r2SCAN meta-GGA run on non-crystalline InGaZnO4, Ga atom (bonded to 4 O; 2.86 Å from the defect) at interstitial H (charge +1; as a hydroxyl; nearest metals Ga at 2.4 Å, In at 2.6 Å, Ga at 2.8 Å, Ga at 2.9 Å and Zn at 3.0 Å) (remark: such values missed their lab check; a learned potential made the glass; includes a lasting rearrangement of the glass) finished: quadrupole coupling C_Q of ⁷¹Ga = 24.4 MHz, field-gradient asymmetry η = 0.02
HSE06 on r2SCAN geometries run on amorphous Ga2O3, Ga atom (bonded to 4 O; 2.58 Å from the defect) at interstitial H (charge -1; as a hydroxyl; nearest metals Ga at 2.3 Å, Ga at 2.5 Å, Ga at 2.6 Å, Ga at 2.9 Å and Ga at 3.2 Å) (remark: such values missed their lab check; a learned potential made the glass; metals trap two of the electrons, and in HSE06 such forms are almost never as stable as charge +1; includes a lasting rearrangement of the glass) finished: quadrupole coupling C_Q of ⁷¹Ga = 25.5 MHz
r2SCAN meta-GGA run on amorphous Ga-Zn oxide (Ga:Zn = 5:1), Ga atom (bonded to 4 O at 1.81 to 1.88 Å), defect-free, quenched sample 1 (remark: such values missed their lab check; a learned potential made the glass) finished: quadrupole coupling C_Q of ⁷¹Ga = -10.4 MHz, field-gradient asymmetry η = 0.64
HSE06 on r2SCAN geometries run on amorphous indium gallium zinc oxide with an atomic ratio of In:Ga:Zn = 1:3:2, Ga atom (bonded to 4 O at 1.87 Å), quenched structure 7, no defects (remark: such values missed their lab check; a learned potential made the glass) finished: quadrupole coupling C_Q of ⁷¹Ga = 35.6 MHz
r2SCAN meta-GGA run on amorphous indium gallium zinc oxide with an atomic ratio of In:Ga:Zn = 3:1:1, Ga atom (bonded to 4 O; 3.14 Å from the defect) at interstitial H (charge -1; as H on metal; nearest metals In at 1.8 Å, Ga at 1.8 Å, In at 3.1 Å, Ga at 3.1 Å and In at 3.4 Å) (remark: such values missed their lab check; a learned potential made the glass; usually not the lowest form at this charge; the sign means little, as η is near 1) finished: quadrupole coupling C_Q of ⁷¹Ga = -8.9 MHz, field-gradient asymmetry η = 0.91
r2SCAN meta-GGA run on amorphous In-Ga-Zn oxide (In:Ga:Zn = 1:1:2), Ga atom (bonded to 4 O; 3.65 Å from the defect) at an O vacancy holding one H (charge -1; as H on metal; the missing O was bonded to 2 Ga and 1 Zn; nearest metals In at 1.8 Å, Zn at 2.1 Å, Ga at 2.7 Å, In at 3.0 Å and Ga at 3.1 Å) (remark: such values missed their lab check; a learned potential made the glass; it may ionize in a larger cell; metals trap two of the electrons, and in HSE06 such forms are almost never as stable as charge +1) finished: quadrupole coupling C_Q of ⁷¹Ga = -32.3 MHz, field-gradient asymmetry η = 0.63
r2SCAN meta-GGA run on Ga-Zn-O in the amorphous phase (Ga:Zn at. ratio 2:1), Ga atom (bonded to 5 O; to 4 O without the defect; 3.61 Å from the defect) at interstitial H (charge -1; as H on metal; nearest metals Zn at 1.7 Å, Zn at 1.8 Å, Zn at 1.9 Å, Ga at 3.1 Å and Ga at 3.5 Å) (remark: such values missed their lab check; a learned potential made the glass; usually not the lowest form at this charge; includes a lasting rearrangement of the glass; the sign means little, as η is near 1) finished: quadrupole coupling C_Q of ⁷¹Ga = 15.2 MHz, field-gradient asymmetry η = 0.94
r2SCAN meta-GGA run on Ga-Zn-O in the amorphous phase (Ga:Zn at. ratio 1:1), Ga atom (bonded to 4 O at 1.81 to 1.89 Å), quenched structure 2, no defects (remark: such values missed their lab check; a learned potential made the glass) finished: quadrupole coupling C_Q of ⁷¹Ga = 18.0 MHz, field-gradient asymmetry η = 0.82